Computed values

MoB4 (R-3m)
functional: r2SCAN+rVV10
shear modulus of elasticity: 223 GPa
modulus of elasticity: 533 GPa

triclinic La₃NdNi₂O₁₂Ti₂ (#2)
functional: r²SCAN
volume: 12.1 Å³/atom